Crystal	Case	Method	Remark	Result
surface-chlorinated monoclinic HfO$_{2}$($\bar{1}$11) (Cl coverage: 9.2 atoms/nm²)	top Hf atom (originally bonded to 4 O and 3 Cl) carrying 3 dmae (the surface has 3 Cl fewer; dmae = 2-dimethylaminoethoxide), cell area 1.31 nm²	r2SCAN+rVV10	includes the strain of a crowded layer	q$_{Bader}$(Hf) 2.63 e; total Bader charge of the ligands -1.78 e; outward displacement of the Hf atom 2.43 Å; shortest Hf–surface bond length 2.14 Å; number of unbroken bonds between the Hf atom and the surface 2
rhombohedral bismuth triselenide	Bi-site Hf	r2SCAN+rVV10	-	QTAIM charge of the Hf atom with the defect in the +1 charge state 2.09 e
HfF4(100)	top Hf atom (originally bonded to 6 F) carrying 4 CH3COO (the surface has 4 F fewer), 1.52 nm² cell	r2SCAN+rVV10	a state may be metastable	q$_{Bader}$(Hf) 2.90 e; total Bader charge of the ligands -2.62 e; outward displacement of the Hf atom 0.19 Å; shortest Hf–surface bond length 2.10 Å; number of unbroken bonds between the Hf atom and the surface 4